- reaction Pt(CH3)3(Cp)* → Pt(CH3)2(Cp)* + CH3* on Si-terminated PtSi(011) (axes b < a < c) precovered with 2.5 H per nm², 1.58 nm² surface supercell: rev-vdW-DF2 (remark: this method missed its lab check on clean surfaces' barriers; only an estimate, as no saddle converged; it binds differently on the clean surface) difference in gas-referenced transition-state energy between the covered and clean surfaces (covered − clean) 0.16 eV
- reaction Si2Cl6* → 2 SiCl3* on Si-terminated C54-TiSi2(111) precovered with 8.8 Si per nm², 1.36 nm² surface supercell: rev-vdW-DF2 (remark: this method missed its lab check on clean surfaces' barriers; DFT didn't follow the whole path; the clean surface's value is doubtful) difference in gas-referenced transition-state energy between the covered and clean surfaces (covered − clean) 0.15 eV
- dissociation of adsorbed Si₃H₈ into SiH₃SiH₂SiH₂* and H* on Si-terminated CoSi₂(111) bearing 1.8 PF₃ per nm², 1.12 nm² surface supercell: optB88-vdW//rev-vdW-DF2 (remark: the same calculation in rev-vdW-DF2 missed its lab check on clean surfaces' barriers; the clean surface's value is doubtful; it binds differently on the clean surface) difference in gas-referenced transition-state energy between the covered and clean surfaces (covered − clean) 0.14 eV
- SiH₃CH₃* dissociation into SiH₂CH₃* and H* on the Si-terminated (112) surface of tetragonal MoSi₂ with 16.9 preadsorbed F atoms per nm², 1.24 nm² surface supercell: RPBE//rev-vdW-DF2 (remark: the layer has a lower arrangement that the search missed; the surface itself rearranges; the layer rearranges into a higher form than its reference, and a lower one may exist; may include a further rebuilding of the surface; only an estimate, as no saddle converged; it binds differently on the clean surface) difference in gas-referenced transition-state energy between the covered and clean surfaces (covered − clean) 1.50 eV
- (CH₃)₃CNH₂* → CH₃C(CH₂)(CH₃)NH₂* + H* step on the (0001) facet of Ru precovered with 1.3 DMBD per nm², 1.59 nm² cell, dmbd: 2,3-dimethylbutadiene: RPBE//rev-vdW-DF2 (remark: the clean surface's cell may differ in width) difference in gas-referenced transition-state energy between the covered and clean surfaces (covered − clean) 0.26 eV
- the reaction NH3* → NH2* + H* on Rh(111) precovered with 2.5 Me-amd per nm², 1.57 nm² cell, Me-amd: N,N'-dimethylacetamidinate: rev-vdW-DF2 (remark: this method missed its lab check on clean surfaces' barriers; the clean surface's cell may differ in width) difference in gas-referenced transition-state energy between the covered and clean surfaces (covered − clean) 0.18 eV
- reaction Ir(EtCp)(chd)* → Ir(cyclo[CH2CHCHCHCHCH])(EtCp)* + H* on Ir(211) precovered with 1.6 (EtCp) per nm², 1.82 nm² cell, chd: 1,3-cyclohexadiene: optB88-vdW//rev-vdW-DF2 (remark: the same calculation in rev-vdW-DF2 missed its lab check on clean surfaces' barriers; it binds differently on the clean surface; the clean surface's value is doubtful) difference in gas-referenced transition-state energy between the covered and clean surfaces (covered − clean) 2.25 eV
- elementary step SiCl₄* → SiCl₃* + Cl* on the Rh-precovered (20.2 per nm²) Si-terminated RhSi(011) surface of MnP type, axes b < a < c, 1.58 nm² surface supercell: rev-vdW-DF2 (remark: this method missed its lab check on clean surfaces' barriers; the saddle is mainly another motion than the bond's breaking; it binds differently on the clean surface) difference in gas-referenced transition-state energy between the covered and clean surfaces (covered − clean) -1.13 eV